Q: What does rev-vdW-DF2 give for an ordered monolayer of the alkyne C6H10 (R-C≡CH → RCC* + ½ H2, R = butyl) on pristine RuAl(110) (3.99 molecules per nm², 1 per cell) (remark: r2SCAN+rVV10's magnetism here may be an artefact)?
A: The count of tail torsion angles in the gauche state is 0 per cell, the ⟨N_bonds⟩ (molecule–surface) is 6 per molecule, the mean bonding distance between carbon in the molecule and aluminum in the surface is 2.04 Å and the mean bonding distance between carbon in the molecule and ruthenium in the surface is 2.17 Å.

Q: What does rev-vdW-DF2 give for an ordered monolayer of the phosphonic acid C12H27O3P (R-PO(OH)2 → RPO3H* + H*, R = dodecyl, H* on a surface anion) on pristine AlN(10-10) (3.24 molecules per nm², 1 per cell) (remark: protons moved, so the layer isn't quite the equation's product)?
A: The count of tail torsion angles in the gauche state is 0 per cell, the ⟨N_bonds⟩ (molecule–surface) is 2 per molecule and the mean bonding distance between oxygen in the molecule and aluminum in the surface is 1.75 Å.

Task: estimate the rev-vdW-DF2 result for an ordered monolayer of the carboxylic acid C9H18O2 (R-COOH → RCOO* + ½ H2, R = octyl) on bare Pd(111) (5.09 molecules per nm², 1 per cell) (remark: r2SCAN+rVV10's magnetism here may be an artefact).
Answer: count of tail torsion angles in the gauche state 0 per cell, ⟨N_bonds⟩ (molecule–surface) 2 per molecule and mean bonding distance between oxygen in the molecule and palladium in the surface 2.10 Å

Q: What does rev-vdW-DF2 give for an ordered monolayer of the phosphonic acid C18H39O3P (R-PO(OH)2 → RPO3* + H2, R = octadecyl) on bare Ir(111) (3.93 molecules per nm², 1 per cell)?
A: The count of tail torsion angles in the gauche state is 0 per cell, the ⟨N_bonds⟩ (molecule–surface) is 3 per molecule and the mean bonding distance between oxygen in the molecule and iridium in the surface is 2.07 Å.